| Formula | Space group | Case | Theory | Result |
|---|---|---|---|---|
| MnFe3Co2Ni2 | Amm2 | at 20 GPa | GGA-PBEsol | longest Fe bond length in the first coordination shell 2.425 angstrom; volumetric change -7.736 % |
| orthorhombic FeB₄ | - | - | r²SCAN | longest Fe bond length in the first coordination shell 2.241 angstrom |